hexagonal La3NiPt2Sn3 (P-62m, No. 189)
functional: r2SCAN
mean imaginary part of the interband dielectric function from 800 to 2500 nm: 35

tetragonal SrCa3Au4 (P4/mmm, No. 123)
functional: r2SCAN
mean imaginary part of the interband dielectric function from 800 to 2500 nm: 4.8

ZrVMn4 (R3m)
functional: r2SCAN
mean imaginary part of the interband dielectric function from 800 to 2500 nm: 32

tetragonal ZrPd12Sn3 (P4/mmm, No. 123)
functional: r2SCAN
mean imaginary part of the interband dielectric function from 800 to 2500 nm: 42

tetragonal Co5PdPt2 (I4/mmm, No. 139)
functional: r2SCAN
mean imaginary part of the interband dielectric function from 800 to 2500 nm: 41

ZrMoSi (Pmmn)
functional: r2SCAN
mean imaginary part of the interband dielectric function from 800 to 2500 nm: 37

rhombohedral Mg2ZrZn9 (R-3m, No. 166)
functional: r2SCAN
mean imaginary part of the interband dielectric function from 800 to 2500 nm: 44

tetragonal Y3ScPt12 (P4/mmm, No. 123)
functional: r2SCAN
mean imaginary part of the interband dielectric function from 800 to 2500 nm: 18

tetragonal PuTe2 (P4/nmm, No. 129)
functional: r²SCAN+rVV10
mean imaginary part of the interband dielectric function from 800 to 2500 nm: 12

Sc2NiCu (P4/mmm)
functional: r2SCAN
mean imaginary part of the interband dielectric function from 800 to 2500 nm: 13

Pd8Ga2As (C2/m)
functional: r2SCAN
mean imaginary part of the interband dielectric function from 800 to 2500 nm: 39

tetragonal TiPd2Cu (P4/mmm, No. 123)
functional: r2SCAN
mean imaginary part of the interband dielectric function from 800 to 2500 nm: 25

orthorhombic Ca2RhIrSi2 (Ibam, No. 72)
functional: r2SCAN
mean imaginary part of the interband dielectric function from 800 to 2500 nm: 16

Ba4Sb2F (I4/mmm)
functional: r²SCAN+rVV10
mean imaginary part of the interband dielectric function from 800 to 2500 nm: 4.1

tetragonal Pd2AgCd3 (P4/mmm, No. 123)
functional: r2SCAN
mean imaginary part of the interband dielectric function from 800 to 2500 nm: 19

Sc3Rh4Bi (R-3m)
functional: r2SCAN
mean imaginary part of the interband dielectric function from 800 to 2500 nm: 34

tetragonal CoNiGa2 (P4/mmm, No. 123)
functional: r2SCAN
mean imaginary part of the interband dielectric function from 800 to 2500 nm: 8.6

Pt2Te3S (C2/m)
functional: r²SCAN+rVV10
mean imaginary part of the interband dielectric function from 800 to 2500 nm: 13

tetragonal LaMg2Rh2 (P4/mbm, No. 127)
functional: r2SCAN
mean imaginary part of the interband dielectric function from 800 to 2500 nm: 20

CaRu2Ga2B (P4/mmm)
functional: r2SCAN
mean imaginary part of the interband dielectric function from 800 to 2500 nm: 19

tetragonal Ca4GeSb (P4/mmm, No. 123)
functional: r2SCAN
mean imaginary part of the interband dielectric function from 800 to 2500 nm: 0.79

orthorhombic Hf3ZrN (Immm, No. 71)
functional: r2SCAN
mean imaginary part of the interband dielectric function from 800 to 2500 nm: 41

tetragonal Sr2CuGa7 (P-4m2, No. 115)
functional: r2SCAN
mean imaginary part of the interband dielectric function from 800 to 2500 nm: 26

monoclinic HfIn (P2/m, No. 10)
functional: r2SCAN
mean imaginary part of the interband dielectric function from 800 to 2500 nm: 35

monoclinic V2W3Al (C2/m, No. 12)
functional: r2SCAN
mean imaginary part of the interband dielectric function from 800 to 2500 nm: 52

orthorhombic Pd5Ge (Cmmm, No. 65)
functional: r2SCAN
mean imaginary part of the interband dielectric function from 800 to 2500 nm: 54

La10Si8N3 (P-62m)
functional: r2SCAN
mean imaginary part of the interband dielectric function from 800 to 2500 nm: 15

Sc2Mg2Ag3Zn (P-4m2)
functional: r2SCAN
mean imaginary part of the interband dielectric function from 800 to 2500 nm: 32

Sc2Rh4Ir2C (I4/mmm)
functional: r2SCAN
mean imaginary part of the interband dielectric function from 800 to 2500 nm: 32

AlTi4N3 (P63/mmc)
functional: r2SCAN
mean imaginary part of the interband dielectric function from 800 to 2500 nm: 47

monoclinic Ir3Te4Se2 (C2/m, No. 12)
functional: r2SCAN
mean imaginary part of the interband dielectric function from 800 to 2500 nm: 15

Cu3Au12In (P4/mmm)
functional: r2SCAN
mean imaginary part of the interband dielectric function from 800 to 2500 nm: 24